r²SCAN+rVV10//rev-vdW-DF2 run on CH2CHCHC* dissociating to CHCHCHC* + H* on Al/Cu-terminated θ-CuAl2(101) (remark: not checked against measurements; the surface itself rearranges) finished: ΔEr (each adsorbed species calculated separately) = 0.24 eV
rev-vdW-DF2 run on scission of surface-bound Ir(CH2CHCH2)(CO)2 into surface-bound Ir(CH2CHCH2)(CO) and CO on Ir(100) (remark: this method puts whole depositions too far uphill) finished: ΔEr (each adsorbed species calculated separately) = -0.50 eV
r²SCAN+rVV10 run on hydrogenated amorphous silicon carbonitride (a-SiCN:H, 21 at.% H, Si46N32C26H28 cell), reaction Si-N + HCl → Si-Cl + H-N of one molecule with one Si-N bond, mean over 3 typical bonds (remark: this method missed its lab check on reaction energies; the glass is a bond-switching model; this glass's gap and easiest reactions may be those of defects; many such bonds gave no path; at some sites the attacked bond doesn't fully break) finished: reaction energy relative to the gas-phase molecule and the pristine glass (negative = exothermic) = 0.87 eV
rev-vdW-DF2//r²SCAN+rVV10 run on Ge(100)-(2×1), with one H on each dimer atom, etch step Br(g) → Br (on its neighbour Ge), with none of the surface's bonds parted (the first reaction of Br• near the Ge-Ge back bond of (*Ge)GeBr3; once the site has reacted with 2 HBr), 1.28 nm² cell (remark: not checked against measurements; its electronic state is in doubt; without the halogen atom's spin-orbit coupling) finished: energy change from the separated reactants to the product = -1.13 eV
rev-vdW-DF2 run on O2_ads → 2 O_ads on Rh(211) (preadsorbed Cp, 1.7 nm⁻²), 1.78 nm² cell (remark: not checked against measurements; it may split as it lands; the search may have missed a lower arrangement of the layer) finished: ΔEr (each adsorbed species calculated separately) = -2.44 eV
optB88-vdW//rev-vdW-DF2 run on *Al(CH2CHCH2)Cl → *Al(CH2CHCH2) + *Cl on Ni2Al3(10-11) (Al-terminated) (remark: this method puts whole depositions too far uphill) finished: ΔEr (each adsorbed species calculated separately) = -0.01 eV
optB88-vdW//rev-vdW-DF2 run on N2H4(ads) → 2 NH2(ads) on Ru(0001) with 5.9 preadsorbed Cl atoms per nm², 1.02 nm² cell (remark: not checked against measurements) finished: ΔEr (each adsorbed species calculated separately) = -1.13 eV
RPBE//r²SCAN+rVV10 run on Cu(111) clean surface, reaction WCl4* → WCl3* + Cl* (further dissociation; following WCl5 → WCl4* + Cl*; the grafted W is bonded to seven Cu of the surface), 0.88 nm² cell (remark: not checked against measurements) finished: reaction energy = 0.00 eV
RPBE//rev-vdW-DF2 run on the reaction SiCl2F* → SiClF* + Cl* on Co/Si-terminated CoSi2(110) (remark: not checked against measurements) finished: ΔEr (each adsorbed species calculated separately) = 0.03 eV
optB88-vdW//rev-vdW-DF2 run on step AlCl3* + CuCl* → AlCl4* + Cu* on the η2-CuAl(001) surface terminated by Al/Cu (setting b < c < a) (remark: this method puts whole depositions too far uphill) finished: ΔEr (each adsorbed species calculated separately) = 0.47 eV
optB88-vdW//rev-vdW-DF2 run on elementary step Al(N(CH3)2)2(EtCp)(ads) → Al(N(CH3)2)2(ads) + EtCp(ads) on NiAl(100) (Al termination) (remark: this method puts whole depositions too far uphill; an adsorbate's ring lies on the surface, and has nearly left its metal) finished: ΔEr (each adsorbed species calculated separately) = -0.47 eV
RPBE//r²SCAN+rVV10 run on alpha-cristobalite SiO2 (101) surface, single silanol coverage 4.9 /nm², reaction O-AlEt2* + O3 → O-AlEt(OOOEt)* (oxidant's insertion; following O-H* + AlEt3 → O-AlEt2* + C2H6; the grafted Al is bonded to one O and one OH of the surface), 1.63 nm² cell (remark: not checked against measurements) finished: energy change on going from the separated reactants to the product = -2.89 eV, product energy referenced to the separated reactants, at the energetically preferred site found = -3.06 eV
RPBE//rev-vdW-DF2 run on the reaction C2H5* → CH3CH* + H* on Al-terminated D023-ZrAl3(110) (remark: not checked against measurements) finished: ΔEr (each adsorbed species calculated separately) = 0.02 eV
RPBE//r²SCAN+rVV10 run on Pt(111) clean surface, reaction Et* → CH2=CH2* + H* (ligand's decomposition on a metal; following C2H6 → Et* + H), 1.07 nm² cell (remark: not checked against measurements; its electronic state is in doubt) finished: reaction energy = -0.02 eV
RPBE//r²SCAN+rVV10 run on Si0.5Ge0.5(100)-(2×1), with one Cl on each dimer atom, etch step (*Ge)GeCl3 → *GeCl + GeCl2(g) (GeCl2 leaving; once the site has reacted with 2 HCl), at the Ge that starts bonded to Cl at 2.15, Cl at 2.15, Cl at 2.16 and Ge at 2.49 Å, whose 2.15 Å bond breaks, whose 2.49 Å bond breaks, 1.22 nm² cell (remark: not checked against measurements; includes the strain of a crowded layer; may include the relief of strain in an etched pit; one random arrangement of the alloy) finished: reaction energy to the adsorbed final state, before desorption = -0.72 eV
HSE06-D3(BJ)//r²SCAN+rVV10 run on H-terminated Si(100)-(2×1) (one H per dimer atom), etch step (*Si)2(*SiH)SiH + F2(g) → (*Si)2SiHF + *SiHF (F2 breaking the Si-Si dimer bond; biaxially strained by -2%), 1.14 nm² cell (remark: not checked against measurements; the molecule's second half may instead land elsewhere or escape) finished: E_rxn (product minus isolated reactants) = -7.64 eV